Calculated properties

hybrid DFT (HSE06) gives Ra2SrF6 (space group Immm, No. 71) a theoretical smallest direct gap of 8.01 eV, a theoretical Eg (with SOC) of 7.80 eV and a theoretical minimum direct band gap with spin-orbit coupling of 7.85 eV.